Simulation summary

C₈H₁₆N₂O₈S₂ [P1̄, #2] was studied in r2SCAN + spin-orbit coupling, where its electronic band gap at the r2SCAN+SOC level equals 3.66 eV.
Within HSE06, PtLi₅O₄ [P1̄, #2] is found to have a calculated electronic band gap of 1.5 eV.
Within r2SCAN, GaPd₈ [I4/mmm, #139] is found to have a formation energy per atom of -0.2 eV/atom.
Within r2SCAN, AuPd₅Mn₂ [Pbam, #55] is found to have a calculated electronic band gap of 0.0 eV.